[PET-MAD-S 1.6 (machine-learned potential)] TaNbP₂ (Imm2), Si on the P site (SiP) (next to 4 Nb and 2 Ta), 1 in 18: ΔE_sub = 1.29 eV
[DFT (LDA)] TiMoS₄ (P6̄m2), N on the S site (NS) (next to 3 Ti), 1 in 16 (remark: doubtful: it includes the strain energy of another functional's geometry): ΔE_sub = 0.47 eV
[DFT-PBE] Ga₁₃Ge₂ (R3̄m), N on the Ga site (NGa) (next to 2 Ge), 1 in 26 (remark: doubtful): ΔE_sub = 1.41 eV
[DFT (LDA)] WO₃ (Pmmn), Nb on the W site (NbW), under -1% of biaxial strain in the (100) plane, 1 in 8 (remark: doubtful: it includes the strain energy of another functional's geometry): ΔE_sub = 0.67 eV